Q: What does HSE06 give for chromium(II) sulfide (P6_3/mmc) (remark: not the ground state)?
A: The net moment is 2.00 μB per atom.

Q: What does r²SCAN give for the Pd-In compound PdIn (P6/mmm)?
A: The density is 9.046 g/cm³, the mean distance to the nearest neighbour is 2.768 Å, the lattice constant a is 5.609 Å, the lattice constant c is 4.471 Å and the shortest distance from Pd to another atom is 2.760 Å.

Task: estimate the GGA-PBEsol result for the Ba-Mg-In compound BaMgIn3 (I-4m2) (ε_[100] = +0.75%, uniaxial).
Answer: calculated band gap 0.00 eV

Task: estimate the r²SCAN result for Co2FeSi (Fm-3m).
Answer: net moment 1.49 μB per atom
In the lab, Co2FeSi (Fm-3m) shows a saturation moment per atom of 1.5 μB (L2_1, ordered bulk samples).

Q: What does HSE06 give for SnZnAgNaS4 (I-4) (+1% (100) biaxial strain)?
A: The lattice constant c is 12.86 Å, the density is 3.817 g/cm³, the mean distance to the nearest neighbour is 2.449 Å, the shortest distance from Zn to its first shell of neighbours is 2.375 Å, the longest distance from Zn to its first shell of neighbours is 2.376 Å and the strain normal to the (100) plane is -1.473 %.

Task: estimate the HSE06 result for cesium yttrium scandium telluride (Cs2YScTe4) (P-3m1).
Answer: volume 37.7 Å³ per atom

Task: estimate the r²SCAN result for Ta8Hg (I4/mmm).
Answer: lattice constant a 9.759 Å, lattice constant c 3.458 Å, density 16.62 g/cm³, mean distance to the nearest neighbour 2.845 Å, shortest distance from Hg to its first shell of neighbours 2.920 Å and longest distance from Hg to its first shell of neighbours 3.458 Å

Q: What does PET-OMat-S (machine-learned potential) give for Zr2RuSi2 (Immm)?
A: The lowest optical phonon at the zone centre (negative if imaginary) is 151.3 cm⁻¹.

Q: What does TM give for η-Sn4Au (Ccce) (Aea2 (Aba2) before optimization)?
A: The energy of formation is -0.16 eV per atom.
Experiment gives Sn4Au (phase not stated) a formation enthalpy of -9.25 kcal/mol (298.15 K).

Q: What does HSE06 give for C6H12O6Re2S2 (P-1) (at a pressure of 8 GPa)?
A: The calculated smallest direct gap is 2.275 eV.

Q: What does r²SCAN give for YInGaScN4 (Pm)?
A: The density is 5.245 g/cm³, the mean distance to the nearest neighbour is 2.049 Å, the lattice constant a is 5.496 Å, the lattice constant b is 3.517 Å, the lattice constant c is 6.134 Å and the β of the conventional cell is 90.89 °.

Task: estimate the HSEsol result for the Au-Mg compound Au4Mg3 (Immm) (in the unit cell of Au4Ag3).
Answer: calculated band gap 0.00 eV

Q: What does GGA-PBEsol give for InCdRbI4Br2 (C2) (under biaxial strain of +1.5% in the (001) plane, other dimensions fixed)?
A: The calculated smallest direct gap is 2.025 eV.

Task: estimate the PBEsol+D3(BJ) result for CZTS (P-42c) (remark: doubtful: the gap is so narrow that the bands may be crossed or inverted).
Answer: calculated band gap 0.11 eV

Task: estimate the rMS-RPBEl result for alpha-cristobalite silica (P4_12_12) (+3% shear, axes [001] and [110]).
Answer: hole mass (harmonic mean over directions) 1.666 m_e, energy relative to the unstrained cell 3.402 meV/atom and shear stress 2.320 GPa

Task: estimate the PET-OMat-S (machine-learned potential) result for VAl4 (I4/m).
Answer: volume 15.4 Å³ per atom

Q: What does GGA-PBEsol give for Ru8Si (I4/mmm)?
A: The calculated band gap is 0.00 eV.

Task: estimate the LDA result for tantalum iron phosphide (Ta4FeP) (P4/mcc).
Answer: calculated band gap 0.00 eV

Task: estimate the r²SCAN result for zirconium iron palladium phosphide (Zr4FePdP2) (Pm) (remark: doubtful: it includes the strain energy of another functional's geometry).
Answer: energy of formation -0.91 eV per atom

Task: estimate the PET-MAD-S 1.6 (machine-learned potential) result for InScCS (P2/m) (ε_[001] = +1%, uniaxial).
Answer: energy relative to the unstrained cell 0.902 meV/atom and uniaxial stress, positive in tension 1.777 GPa

Task: estimate the HSE06 result for GaInMn2La6S14 (P3) (ferromagnetically ordered).
Answer: volume 23.5 Å³ per atom

Task: estimate the rVV10 result for MnHf2Se3S3 (Cm) (in the unit cell of Ti2MnSe3S3).
Answer: density of states within about 0.2 eV of the Fermi level 0.198 states/eV per atom, spin polarisation near the Fermi level -38.33 % and largest spin moment on one atom 2.663 μB

Task: estimate the GGA-PBEsol result for yttrium chromium silicide (YCr2Si2) (I4/mmm) (-1% (001) biaxial strain).
Answer: strain normal to the (001) plane 0.639 %

Q: What does HSE06 give for magnesium mercury beryllium telluride (MgHg2Be2Te5) (Imm2)?
A: The calculated smallest direct gap is 1.373 eV.

Task: estimate the SevenNet-l3i5 (machine-learned potential) result for the U-Ag-Al compound UAgAl (P6_3/mmc).
Answer: elastic constant C44 53.47 GPa, Poisson's ratio (Hill average) 0.277, longitudinal speed of sound in a polycrystal 3.956 km/s, transverse speed of sound in a polycrystal 2.197 km/s and elastic Debye temperature 268.7 K

Q: What does r2SCANh give for germane (C2/c)?
A: The calculated smallest direct gap is 2.131 eV.

Task: estimate the MACE-MPA-0 (machine-learned potential) result for Cu2CdSnSeTe3 (Cm) (-2% uniaxial strain along [100]).
Answer: energy relative to the unstrained cell 1.607 meV/atom and uniaxial stress, positive in tension -0.861 GPa

Task: estimate the HSE06+D3(BJ) result for octafluoronaphthalene (C10F8) (at a pressure of 1 GPa).
Answer: lowest optical phonon at the zone centre (negative if imaginary) 29.60 cm⁻¹

Task: estimate the HSE06 result for RhLi7 (Fm-3m).
Answer: volume 15.4 Å³ per atom

Task: estimate the r²SCAN result for the Mo-Cu compound MoCu8 (I4/mmm).
Answer: energy of formation 0.17 eV per atom

Task: estimate the PET-MAD-S 1.6 (machine-learned potential) result for ZnMgSeTe (R3m).
Answer: shear modulus (Hill average) 19.67 GPa, Young's modulus (Hill average) 51.23 GPa, elastic constant C11 70.22 GPa, elastic constant C12 27.29 GPa, elastic constant C13 26.74 GPa and elastic constant C33 87.53 GPa

Task: estimate the rev-vdW-DF2 result for the Mn-Fe compound MnFe (P-6m2) (P-6m2 atomic arrangement with 64% mixed pairs).
Answer: net moment 2.97 μB per atom